Computed values

DFT-HSE06 run on Ba₂CaAl₂As₄ (#12) finished: computed energy band gap = 0.8 eV